Computed values

bismuth nickel hafnium oxide (Bi2NiHfO6) (space group Pc) was studied in r2SCAN+U+rVV10, where its maximum on-site magnetic moment equals 1.68 μ_B, its net magnetization equals 0.00 T and its energy of the lowest non-ferromagnetic order relative to the ferromagnetic state equals -38 meV per magnetic atom.
platinum silver oxide (Pt3AgO) (space group P-3) was studied in DFT-r2SCAN (remark: the magnetic order is undecided), where its maximum on-site magnetic moment equals 0.28 μ_B, its net magnetization equals 0.06 T, its unsigned degree of spin polarisation at EF equals 8 % and its energy of the lowest non-ferromagnetic order relative to the ferromagnetic state equals -1 meV per magnetic atom.